Computed values

Substitutional Zn on the Au site at the 1/2⟨110⟩ 60° dislocation in Au [Fm-3m, no. 225] (b = 1/2⟨110⟩, line direction ⟨110⟩, slip plane (111), defect spacing of 8.7 Å along the line) was studied in GGA-PBEsol, where its Zn nearest-neighbour distance at the dislocation core equals 2.68 Å, its q_Löwdin(Zn) at the dislocation core equals 0.85 e, its core-centre distance of the minimum-energy site equals 3.5 Å and its excess Voronoi volume of the lowest-energy site, evaluated in the undecorated dislocation core equals -1.3 %.